Computed values

crystal; space group; system; functional; result
vivianite (Fe3(PO4)2·8H2O); -; (20-1) face, terminated by 2 H, with 2 O, 2 H, 2 O and P beneath, from the bulk band edges; r2SCAN+U+rVV10; conduction band minimum below the vacuum level 1.30 eV
CaSr2P2; Ibam; carbon atom occupying a phosphorus lattice site; r2SCAN+rVV10 with HSE06 band edges; "number of unpaired electrons in the +2 charge state 1; number of unpaired electrons in the 0 charge state 1; number of unpaired electrons in the -1 charge state 0.00"